Compound; Space group; Theory; Volume per atom [Å³ per atom]
Hf4AlAsN2; P-6m2, #187; PET-MAD-S 1.6 (machine-learned potential); 15.5
Ti2MoGa; Fm-3m; PET-OMAD-S (machine-learned potential); 15.2
Rb2PI5; I4mm, #107; r²SCAN; 45.6
AgCd2InS4; I-42m, #121; r²SCAN+D3(BJ); 24.6